First-principles data

We ran SCAN+rVV10 on PdSnS (Pca2_1) and found that its E_form is -0.62 eV per atom.
We ran DFT-r2SCAN on CaPd3Si2 (Imm2) and found that its density of states within about 0.4 eV of the Fermi energy is 0.343 states/eV per atom.
We ran B3PW91 on Mg3V2O8 (Cmce) and found that its theoretical width of the largest electronic gap close to EF is 5.219 eV and its theoretical highest occupied to lowest unoccupied eigenvalue gap is 5.219 eV. When it is measured, the optical gap is 3.85 eV (fundamental absorption boundary, optical absorption).
When a thin (10-10)-oriented layer of SrMgAg2Ga2 (~12 Å thick, outermost Ag replaced by Au) is calculated with DFT-r2SCAN, the work function Φ is 4.31 eV.
When PbCdSn2Se4 (P-1) is calculated with GAM, the theoretical width of the largest electronic gap close to EF is 0.578 eV and the theoretical highest occupied to lowest unoccupied eigenvalue gap is 0.578 eV.
When the (010) surface plane of Cs2BaCd2O4 (C2/m) (4.0 Å slab) is calculated with DFT-HSE06, the E_vac − E_CBM is 1.07 eV.
When the (110) surface plane of CdHg2Te3 (F222) (6.0 Å slab) is calculated with DFT (LDA), the E_vac − E_CBM is 4.56 eV.
When a nanosheet of BaPbI (R-3m) (1-layer slab) is calculated with rev-vdW-DF2 (remark: doubtful), the work function Φ is 4.73 eV.
We ran PBEsol+DMFT on a Ni-for-Fe substitution in D019 Fe3Ga (P6_3/mmc) (1 out of 18) and found that its maximum dynamically screened moment of a d shell in the paramagnetic state is 1.752 μ_B and its max. d-shell μ_inst is 2.326 μ_B.
When In6N3PAs2 (P31m) is calculated with DFT-PBEsol, the density of states within about 0.4 eV of the Fermi energy is 0.155 states/eV per atom, the polycrystalline shear modulus in the Voigt-Reuss-Hill approximation is 26.24 GPa, the Hill Young's modulus EH is 70.94 GPa, the elastic constant C11 is 110.9 GPa, the elastic constant C12 is 62.94 GPa and the elastic constant C13 is 54.86 GPa.
When a neutral Zn-on-Ge antisite in Ca3ZnAl3Ge2 (P-62m) (27-atom cell) is calculated with DFT-r2SCAN, the density of states within about 0.4 eV of the Fermi energy is 0.305 states/eV per atom.
When a neutral Ag-site vacancy (site 3 of 5) in Ag5CuAl4 (Pm) (40-atom simulation cell) is calculated with DFT-r2SCAN, the density of states within about 0.4 eV of the Fermi energy is 0.242 states/eV per atom.